Computed values

PET-OMat-S (machine-learned potential) gives orthorhombic Cr₅Ti₃ (Cmmm, orthorhombic) a volume of 13.5 Å³ per atom. MACE-MPA-0 (machine-learned potential) predicts that orthorhombic AgYBaSe₃ (Cmcm, orthorhombic) (-1% biaxial strain in the (001) plane) has an energy relative to the unstrained cell of 1.666 meV/atom and a mean in-plane stress, positive in tension of -0.990 GPa. PET-MAD-S 1.6 (machine-learned potential) gives MgCd3SeTe3 (P3m1) an energy of formation of -0.74 eV per atom. PET-OMat-S (machine-learned potential) gives Cd3Sn2Se3TeS (Cm) an energy of formation of -0.43 eV per atom. SOGGA11-X gives trigonal Rb₃ClBr₂ (P3̄m1, trigonal) (on the lattice of Cs3ClBr2) a calculated smallest direct gap of 6.340 eV. PET-MAD-S 1.6 (machine-learned potential) gives HfPtGe (Pnma) an energy of formation of -0.95 eV per atom. DFT (PBEsol) gives orthorhombic Al₃Ru₄Mo (Pmmm, orthorhombic) (remark: doubtful: it relaxed to a cell whose proportions differ from the given one's by over 8%) a density of states within about 0.4 eV of the Fermi level of 0.429 states/eV per atom and an energy relative to the I4/mmm order of 0.946 meV/atom. LDA+U gives orthorhombic BiCuO₂ (Immm, orthorhombic) a volume of 15.9 Å³ per atom. r2SCAN meta-GGA gives hexagonal AlCo₅ (P6̄2m, hexagonal) (remark: doubtful: it includes the strain energy of another functional's geometry) an energy of formation of -0.09 eV per atom. r2SCAN meta-GGA gives tetragonal SnWCa₄O₈ (P4/mmm, tetragonal) a density of 5.225 g/cm³, a mean distance to the nearest neighbour of 2.062 Å, a lattice constant a of 3.930 Å, a lattice constant c of 12.15 Å and a mean distance from the Ca site to its first shell of neighbours of 2.200 Å. MACE-MPA-0 (machine-learned potential) predicts that cubic CuCoNiW (F4̄3m, cubic) (remark: without LO-TO splitting) has a top optical phonon of 221 cm⁻¹. DFT (PBEsol) predicts that tetragonal BiGa (I4/m, tetragonal) (at 3 GPa) (remark: doubtful) has a density of states within about 0.2 eV of the Fermi level of 0.455 states/eV per atom.